Calculated properties

rhombohedral MgZnAsI (R-3m), temperature: 300
functional: Boltzmann equation in PET-MAD, on a structure that the potential relaxed and DFT didn't
MFP below which phonons contribute 50% of κ_lat at 300 K (ML potential, BTE): 14.6 nm